Simulation summary

Compound; Symmetry; Method; net magnetization [μB/atom]
TiTa3Nb; #12; r²SCAN; 0.08
Mg2VWO6; #1; r2SCAN+U; 0.30
Sr8Au2N; #12; r2SCAN+rVV10; 0.08
Na3SrEu2Sb3; #38; r2SCAN+rVV10; 1.56
La5CoRh; #11; r²SCAN; 0.05
RbAcVS4; P21/m; r2SCAN+rVV10; 0.00
Ra2La2Cu2Ti2O11; #123; r²SCAN; 0.00
PaNp4S10; #87; r²SCAN; 0.00